Within DFT (r2SCAN), Ru2PtNiAl4 [No. 99] is found to have a near-Fermi-level density of states (DOS, window half-width ≈ 0.2 eV) of 0.366 states/eV per atom. Within rev-vdW-DF2, a film with its surfaces parallel to the (100) planes of NbRh5 (around 8 angstroms thick, outermost niobium swapped out for hafnium) is found to have a near-Fermi-level density of states (DOS, window half-width ≈ 0.2 eV) of 1.359 states/eV per atom. Within DFT (r2SCAN), the (0001) surface of Co3Ga4 [R-3m] (6.4 Å film) is found to have a near-Fermi-level density of states (DOS, window half-width ≈ 0.2 eV) of 0.612 states/eV per atom. Within rMS-RPBEl, Mg2Rh2Al [No. 127] is found to have a near-Fermi-level density of states (DOS, window half-width ≈ 0.2 eV) of 0.262 states/eV per atom.